We ran DFT (PBEsol) on trimolybdenum phosphide (space group Pm-3n) (same cell size and shape as V₃P) and found that its DOS within ~0.2 eV of EF is 0.472 states/eV per atom. When lutetium stannate (space group C2/m) is calculated with r²SCAN+D3(BJ)-ATM, the harmonic average of the effective mass of holes over crystal directions is 2.032 mₑ. When Sn2S3Se (space group P-3m1) is calculated with HSE06+D3(BJ), the calculated electronic band gap is 1.99 eV. We ran r2SCAN meta-GGA on Ca₂Ni₃Sn (space group R-3m) and found that its DOS within ~0.2 eV of EF is 0.575 states/eV per atom, its ħω_p (directional average) is 4.132 eV, its in-plane Drude plasma frequency is 3.366 eV, its ωp ∥ c is 5.346 eV, its ⟨ρλ⟩ (orientational average) is 13.26 10⁻¹⁶ Ω m² and its in-plane ρ0 × λ (⊥ c) is 18.28 10⁻¹⁶ Ω m².